Simulation summary

Compound	Space group	System	Functional	Remark	Result
unfunctionalized (0001) face of hexagonal La2O3	-	C atom (bonded to N and 2 C, and to La of the surface) of intact adsorbed aniline, coverage 0.83 per nm²	HSE06 ΔSCF on r²SCAN+rVV10 geometries	not checked against measurements; a little less sure, as it converged slowly	core-level C 1s binding-energy shift (relative to C bonded to N and 2 C in gaseous aniline) -0.32 eV
bare Pt(111)	-	C atom (in C6H18N3Si; bonded to 3 H and N; C-N 1.48 Å; one of 5 alike) of reacted SiH(NMe2)3 (split into C6H18N3Si (on Pt) and H (on Pt)), coverage 0.94 per nm²	RPBE ΔSCF on r²SCAN+rVV10 geometries	not checked against measurements; other products may be lower	core-level C 1s binding-energy shift (relative to C bonded to 3 H and N in gaseous SiH(NMe2)3, after adding the adsorbate-free surface's work function) -0.15 eV
SiO2/4H-SiC stack with (0001) and (000-1) interfaces	-	C atom (bonded to 1 H at 1.09 Å and 3 Si at 1.86 to 1.87 Å; bonded to the added H; 3.9 Å into the 4H-SiC from the interface at the Si face (0001) of 4H-SiC) at a Si vacancy with added 3 H (charge -1; 3.4 Å into the 4H-SiC from the interface at the Si face (0001) of 4H-SiC) in a stack	r²SCAN ΔSCF on HSE06 geometries	atoms' shifts narrowly missed their lab check; one small model of the interface	core-level C 1s binding-energy shift (relative to the same atom without the defect) -0.46 eV
C	Fd-3m	S on C's site next to S on C's site, charge 0, atom: C with 3 C at 1.48 to 1.54 Å and 1 S at 1.72 Å, 1.7 Å from the defect	r²SCAN ΔSCF	such values missed their lab check; one k-point can split like atoms by about 0.3 eV	core-level C 1s binding-energy shift (relative to the perfect crystal) -0.99 eV; initial-state part of the C 1s shift (relative to the perfect crystal) -0.49 eV; final-state (screening) part of the C 1s shift (relative to the perfect crystal) -0.50 eV
clean Cu(111)	-	C atom (in CH3; bonded to 3 H, and to 3 Cu of the surface) of the adsorbed product of the step AlMe3 → AlMe2* + Me*, coverage 1.14 per nm²	PBEsol ΔSCF on r²SCAN+rVV10 geometries	not checked against measurements; the product may have lower forms	core-level C 1s binding-energy shift (relative to C bonded to 3 H and Al in gaseous AlMe3, after adding the adsorbate-free surface's work function) -0.87 eV
bare TiN(100)	-	C atom (in CH3Cl2Si; bonded to 3 H and Si) of reacted SiMeCl3 (split into CH3Cl2Si (on Ti) and Cl (on Ti)), coverage 0.86 per nm²	r²SCAN ΔSCF on r²SCAN+rVV10 geometries	not checked against measurements; other products may be lower; the hole is probably overscreened in this small cell; a charge-transfer final state, so the main line may lie higher	core-level C 1s binding-energy shift (relative to C bonded to 3 H and Si in gaseous SiMeCl3, after adding the adsorbate-free surface's work function) -3.57 eV; final-state (screening) part of the C 1s shift (relative to C bonded to 3 H and Si in gaseous SiMeCl3, after adding the adsorbate-free surface's work function) -1.76 eV
4H-SiC	-	C-S pair (CSi–SC), 4H polytype, charge 0, on the C site with 4 Si at 1.88 to 1.90 Å and the Si site with 4 C at 1.88 to 1.89 Å, atom: C with 3 C at 1.62 Å, part of the defect	HSE06 ΔSCF on r²SCAN geometries	such values missed their lab check	core-level C 1s binding-energy shift (relative to the mean over C's sites in the perfect crystal) 1.18 eV
H/Ge(100)-(2×1) (1 ML, one H per dimer atom)	-	C atom (in C8H24N4Ta; bonded to 3 H and N; one of 8 alike) of the adsorbed product of the step Ge-H* + Ta(NMe2)5 → Ge-Ta(NMe2)4* + HNMe2, coverage 0.78 per nm²	HSE06 ΔSCF on r²SCAN+rVV10 geometries	not checked against measurements; the product may have lower forms	core-level C 1s binding-energy shift (relative to C bonded to 3 H and N in gaseous Ta(NMe2)5) 0.22 eV
amorphous HfO2 surface with F at an areal density of 6.7 atoms/nm²	-	C atom (bonded to O and 2 C; one of 2 alike) of intact adsorbed acetylacetone (enol), coverage 0.84 per nm²	r²SCAN ΔSCF on r²SCAN+rVV10 geometries	not checked against measurements; one small patch, and a learned potential made the glass; the surface is metastable, as it has a lower form; less sure, as electrons probably drifted into a level that the hole pulls down	core-level C 1s binding-energy shift (relative to C bonded to O and 2 C in gaseous Hacac, C-O 1.25 Å, C-C 1.43 to 1.50 Å) 0.75 eV; final-state (screening) part of the C 1s shift (relative to C bonded to O and 2 C in gaseous Hacac, C-O 1.25 Å, C-C 1.43 to 1.50 Å) -1.36 eV
(10-10)-oriented AlN whose outermost Al atoms each carry one OH and whose outermost N atoms each carry one H	-	C atom (bonded to 3 H and Al; one of 3 alike) of intact adsorbed AlMe3, coverage 1.08 per nm²	PBEsol ΔSCF on r²SCAN+rVV10 geometries	not checked against measurements; the surface is metastable, as it has a lower form	core-level C 1s binding-energy shift (relative to C bonded to 3 H and Al in gaseous AlMe3) -2.03 eV
hydroxylated cubic bixbyite In2O3(111) (3.4 bridging OH/nm²)	-	C atom (in C5HF6O2; bonded to H and 2 C) of reacted hexafluoroacetylacetone (enol) (split into C5HF6O2 (on In) and H (on O)), coverage 0.56 per nm²	PBEsol ΔSCF on r²SCAN+rVV10 geometries	not checked against measurements; other products may be lower	core-level C 1s binding-energy shift (relative to C bonded to H and 2 C in gaseous Hhfac) -2.48 eV
clean Ru(0001)	-	C atom (bonded to 4 C; C-C 1.52 to 1.55 Å) of intact adsorbed 2,2,6,6-tetramethyl-3,5-heptanedione (enol), coverage 0.63 per nm²	PBEsol ΔSCF on r²SCAN+rVV10 geometries	not checked against measurements	core-level C 1s binding-energy shift (relative to C bonded to 4 C in gaseous Hthd, 1.53, 1.53, 1.54 and 1.54 Å from its heavy neighbours, after adding the adsorbate-free surface's work function) -0.73 eV
Mo(110), with half a layer of O in threefold hollows (2×1)	-	C atom (in C8H24N4Ta; bonded to 3 H and N; one of 8 alike) of reacted Ta(NMe2)5 (split into C8H24N4Ta (on Mo and O) and C2H6N (on Mo)), coverage 0.89 per nm²	RPBE ΔSCF on r²SCAN+rVV10 geometries	not checked against measurements; other products may be lower	core-level C 1s binding-energy shift (relative to C bonded to 3 H and N in gaseous Ta(NMe2)5, after adding the adsorbate-free surface's work function) -0.26 eV
clean Ni(111)	-	C atom (in C2H5; bonded to 3 H and C) of the adsorbed product of the step ZnEt2 → ZnEt* + Et*, coverage 1.20 per nm²	RPBE ΔSCF on r²SCAN+rVV10 geometries	not checked against measurements; the product may have lower forms	core-level C 1s binding-energy shift (relative to C bonded to 3 H and C in gaseous ZnEt2, after adding the adsorbate-free surface's work function) -1.08 eV
β-Si3N4(10-10) with 4.5 NH2 and 4.5 NH per nm²	-	C atom (in C5H7O2, which has no bond to the surface; bonded to 3 H and C; one of 2 alike) of reacted acetylacetone (enol) (split into C5H7O2 (with no bond to the surface) and H (on N)), coverage 0.76 per nm²	PBEsol ΔSCF on r²SCAN+rVV10 geometries	not checked against measurements; other products may be lower	core-level C 1s binding-energy shift (relative to C bonded to 3 H and C in gaseous Hacac, a mean over 2 such atoms) -1.83 eV
clean W(110)	-	C atom (in C2H5; bonded to 3 H and C, and to W of the surface; one of 2 alike) of the adsorbed product of the step ZnEt* → Zn* + Et* (earlier: ZnEt2 dissociates at its bond to Et), coverage 0.88 per nm²	RPBE ΔSCF on r²SCAN+rVV10 geometries	not checked against measurements; the product may have lower forms	core-level C 1s binding-energy shift (relative to C bonded to 3 H and C in gaseous ZnEt2, after adding the adsorbate-free surface's work function) -0.53 eV
Ir(111), with a quarter layer of O in fcc hollows (2×2)	-	C atom (in C7H9Ru; bonded to 3 H and C) of the adsorbed product of the step Ru(EtCp)2 → Ru(EtCp)* + EtCp*, coverage 0.98 per nm²	PBEsol ΔSCF on r²SCAN+rVV10 geometries	not checked against measurements; the product may have lower forms	core-level C 1s binding-energy shift (relative to C bonded to 3 H and C in gaseous Ru(EtCp)2, after adding the adsorbate-free surface's work function) 0.10 eV
zinc blende GaAs	-	C-Ga pair (CAs–GaAs), charge -1, atom: C with 4 Ga at 2.00 to 2.07 Å, part of the defect	r²SCAN ΔSCF	such values missed their lab check; one k-point can split like atoms by about 0.3 eV	core-level C 1s binding-energy shift (relative to C on As's site at charge -1) 0.12 eV; initial-state part of the C 1s shift (relative to C on As's site at charge -1) 0.17 eV; final-state (screening) part of the C 1s shift (relative to C on As's site at charge -1) -0.05 eV
gaseous trihydrido(trimethylamine)aluminium (AlH3(NMe3))	-	C atom (bonded to 3 H and N; one of 3 alike), isolated molecule	all-electron r²SCAN ΔSCF on r²SCAN+rVV10 geometries	its lab check passed, but lacked some of these elements	core-level C 1s binding-energy shift (relative to C bonded to 4 H in gaseous CH4) 1.29 eV
hydroxylated α-Al2O3(0001), with 15.3 bridging OH per nm²	-	C atom (in C5H5Ru; bonded to H, 2 C and Ru; one of 5 alike) of the adsorbed product of the step O-H* + RuCp2 → O-Ru(C5H5)* + CpH, coverage 0.73 per nm²	PBEsol ΔSCF on r²SCAN+rVV10 geometries	not checked against measurements; the product may have lower forms	core-level C 1s binding-energy shift (relative to C bonded to H, 2 C and Ru in gaseous RuCp2) -1.11 eV
hydroxylated monoclinic ZrO2(-111), with 4.5 bridging OH per nm²	-	C atom (bonded to 2 H and 2 C) of intact adsorbed (3-aminopropyl)triethoxysilane, coverage 0.75 per nm²	r²SCAN ΔSCF on r²SCAN+rVV10 geometries	not checked against measurements; a bond of the surface opens	core-level C 1s binding-energy shift (relative to C bonded to 2 H and 2 C in gaseous APTES) -0.04 eV; initial-state part of the C 1s shift (relative to C bonded to 2 H and 2 C in gaseous APTES) 0.86 eV; final-state (screening) part of the C 1s shift (relative to C bonded to 2 H and 2 C in gaseous APTES) -0.90 eV
low-cristobalite SiO2 (101) facet terminated by single silanols at 4.9/nm²	-	C atom (in C9H21O3Ti; bonded to 3 H and C; one of 6 alike) of the adsorbed product of the step O-SiMe3* + Ti(OiPr)4 → O-Ti(OiPr)3* + SiMe3(OiPr) (earlier: SiMe3(NMe2) binds at O-H and loses NMe2 as HNMe2), coverage 0.61 per nm²	PBEsol ΔSCF on r²SCAN+rVV10 geometries	not checked against measurements; the product may have lower forms	core-level C 1s binding-energy shift (relative to C bonded to 3 H and C in gaseous Ti(OiPr)4) 0.05 eV
clean GaN(10-10) slab	-	C atom (in C2H5Al; bonded to 3 H and C) of reacted AlEt3 (split into C2H5Al (on Ga and N) and 2 × C2H5 (on Ga)), coverage 1.01 per nm²	r²SCAN ΔSCF on r²SCAN+rVV10 geometries	not checked against measurements; other products may be lower	core-level C 1s binding-energy shift (relative to C bonded to 3 H and C in gaseous AlEt3) -0.20 eV; initial-state part of the C 1s shift (relative to C bonded to 3 H and C in gaseous AlEt3) 1.29 eV; final-state (screening) part of the C 1s shift (relative to C bonded to 3 H and C in gaseous AlEt3) -1.49 eV
clean Co(0001)	-	C atom (bonded to 3 H and C; 3.4 Å above the adsorbate-free surface's top heavy atom) of intact adsorbed AlEt3, coverage 1.19 per nm²	RPBE ΔSCF on r²SCAN+rVV10 geometries	not checked against measurements; partly dissociated, with a bond stretched by over 18%; at best metastable, as a reacted form is lower	core-level C 1s binding-energy shift (relative to C bonded to 3 H and C in gaseous AlEt3, after adding the adsorbate-free surface's work function) -1.00 eV